First-principles data

amorphous Ga-Zn oxide (Ga:Zn = 1:2), Zn atom (neighbours O at 1.91, 2.00 and 2.09 Å; nearest metal Zn at 2.61 Å; 2.27 Å from the defect) at an O vacancy holding one H (charge 0; as H on metal; the missing O was bonded to 1 Ga and 3 Zn; nearest metals Ga at 2.0 Å, Zn at 2.0 Å, Zn at 2.3 Å, Zn at 2.4 Å and Ga at 3.6 Å)
functional: HSE06 on r²SCAN geometries
remark: a learned potential made the glass; this form is never the stable one in HSE06
s-orbital spin population in the atom's PAW sphere: 0.076 electrons
atomic p spin population (PAW sphere): 0.068 electrons
l = 2 spin population in the atom's PAW augmentation sphere: 0.009 electrons

a-InGaZnO (In:Ga:Zn = 2:1:1), In atom (bonded to 5 O; 3.17 Å from the defect) at an O vacancy holding one H (charge -1; as H on metal; the missing O was bonded to 3 In and 1 Zn; nearest metals Zn at 1.7 Å, In at 1.9 Å, In at 2.0 Å, In at 2.4 Å and Ga at 3.7 Å)
functional: HSE06 on r²SCAN geometries
remark: such values missed their lab check, which had only other elements; a learned potential made the glass; it may ionize in a larger cell; metals trap two of the electrons, and in HSE06 such forms are almost never as stable as charge +1
¹¹⁵In quadrupolar coupling constant C_Q: -213 MHz

F_i point defect near the interface of a-Al2O3 on a-InGaZn4O7, distance to interface 1 = 3.7 Å, in a-Al2O3, CN(Al) = 1 at q = +1, CN(Al) = 2 at q = -1
functional: HSE06
remark: one site in one model; the defect moves or rebonds away from this site; its depth differs with its charge
spin-only total magnetic moment of the supercell, charge state +1: 0.00 μB
minimum bond length at the F atom (F–Al bond), charge state +1: 1.848 angstrom
IAO charge of the F atom, charge state +1: -0.51 e

alpha-Al2O3 (R-3c), Zn on Al's site next to Zr on Al's site, charge 0, atom: Zr with 6 O at 2.03 to 2.07 Å, part of the defect
functional: r²SCAN
ground-state partial charge on zirconium from Bader analysis: 2.65 e

an O dangling bond (backed by one Si) near the interface of amorphous SiO2 on monolayer MoS2, 2.4 Å into the amorphous SiO2 from interface 2, total charge 0, reaction: O-H → bare O + H on a nearby anion
functional: HISS
remark: one path at one site in one model; an end point may not be fully relaxed; not checked against measurements
forward reaction barrier: 2.61 eV
reverse activation energy: 0.25 eV
reaction energy: 2.36 eV

wurtzite GaN co-doped with Be (16.7% of cation sites) and Ti (16.7% of cation sites), zero external stress, single Ga32Be8Ti8N48 SQS cell, concerted ferroelectric switching via layered hexagonal geometry
functional: r²SCAN
remark: the same calculation in r2SCAN+rVV10 missed its lab check; real films switch at far lower fields
intrinsic Ec from the steepest slope of the path (forward): 25.5 MV/cm
theoretical intrinsic coercivity from the steepest slope of the polarization-reversal path, backward: 25.1 MV/cm

reaction Ir(CH2CHCHCH2)(Cp)* → Ir(cyclo[CCHCHCHCH])(CH2CHCHCH2)* + H* on Ir(111) precovered with 5.6 CO per nm², 1.61 nm² surface supercell
functional: optB88-vdW//rev-vdW-DF2
remark: the same calculation in rev-vdW-DF2 missed its lab check on clean surfaces' barriers; the barrier may be too low, as DFT didn't follow the whole path
activation energy from the adsorbed reactant: 0.35 eV
transition-state energy relative to that on the clean surface, both referenced to the gas phase: -0.33 eV

aqueous cleavage of the Si-O bond of Si(OH)3-OB(OH)3⁻ (a cluster model of borosilicate glass) by HO2⁻ (keeping its O-O bond), plus 3 explicit H2O, etchant conc. 1 M, proceeding associatively on a path other than the lowest found
functional: ωB97M-V/C-PCM//B3LYP-D4
remark: this method missed its lab check; continuum solvation is poor at so high a charge
effective activation Gibbs energy at 25 °C (maximum rise above the lowest preceding minimum, reactants included): 65.8 kJ mol⁻¹